Calculated properties

With r2SCAN meta-GGA, we obtain for Cu2Au2Sn (P3m1, #156) (remark: doubtful) a density of states within about 0.2 eV of the Fermi level of 0.353 states/eV per atom.
Calculations on Ru3Ni3Ge2Si2 (Cm, #8) with HSE06 hybrid DFT yield a density of states within about 0.2 eV of the Fermi level of 0.386 states/eV per atom.
With DFT (PBEsol), we obtain for Pb2Si3O8 (C2/m) a mean electron mass of 1.04 electron masses.
Calculations on Hf6SnBi2 (P-62m, #189) (+1.5% uniaxial strain along [0001]) with HSE06 hybrid DFT yield a density of states within about 0.2 eV of the Fermi level of 0.284 states/eV per atom.
Calculations on RbVN2 (Fd-3m, #227) (on the lattice of CsVN2) with DFT (PBEsol) yield a Poisson's ratio (Hill average) of 0.338, a longitudinal speed of sound in a polycrystal of 6.265 km/s, a transverse speed of sound in a polycrystal of 3.098 km/s and an elastic Debye temperature of 396.6 K.
With PET-OMat-S (machine-learned potential), we obtain for Au2GeTe3 (Imm2, #44) a shear modulus (Hill average) of 12.12 GPa, a Young's modulus (Hill average) of 33.47 GPa, a Poisson's ratio (Hill average) of 0.381, a longitudinal speed of sound in a polycrystal of 2.896 km/s, a transverse speed of sound in a polycrystal of 1.272 km/s and an elastic Debye temperature of 135.5 K.
Calculations on ordered Mg0.5Zn0.5MoO4 (P2, #3) (+0.75% shear strain between [010] and [001]) with mBJ (remark: doubtful: the differences between the cells may be largely numerical noise or rounding) yield a mean electron mass of 1.92 electron masses.
With HLE16, we obtain for Al2Ga4SbPAs4 (Cm, #8) a hole mass (harmonic mean over directions) of 0.185 m_e.
With SCAN+rVV10, we obtain for MgPt2 (Fd-3m, #227) a volume of 16.4 Å³ per atom.
Calculations on CmS2 (P21/m) with HSE06 hybrid DFT yield a net moment of 0.00 μB per atom.
Calculations on Hf4TaN4 (I4/m, #87) with PET-MAD-S 1.6 (machine-learned potential) yield an elastic constant C44 of 115.4 GPa, a Poisson's ratio (Hill average) of 0.253, a longitudinal speed of sound in a polycrystal of 5.383 km/s, a transverse speed of sound in a polycrystal of 3.095 km/s and an elastic Debye temperature of 440.8 K.
With PET-OMat-S (machine-learned potential), we obtain for Ti2Nb2FeAl7 (Imm2, #44) a bulk modulus of 120 GPa.
Calculations on Ni5AlSe2 (I4/mmm) (+2.25% biaxial strain in the (001) plane) with vdW-DF-cx yield a density of states within about 0.2 eV of the Fermi level of 0.610 states/eV per atom.
Calculations on TiCo4Ir (F-43m, #216) with r2SCAN meta-GGA (remark: doubtful) yield an elastic constant C44 of 100.8 GPa, a largest spin moment on one atom of 1.888 μB, a Poisson's ratio (Hill average) of 0.315, a longitudinal speed of sound in a polycrystal of 5.705 km/s, a transverse speed of sound in a polycrystal of 2.967 km/s and an elastic Debye temperature of 430.5 K.
Calculations on HfTa4Fe (C2/m) with HSE06 hybrid DFT yield a calculated band gap of 0.00 eV.
With r2SCAN meta-GGA, we obtain for Pb3MgTeSSe2 (C2/m) a mean distance from the Mg site to its 6 nearest neighbours of 2.885 Å.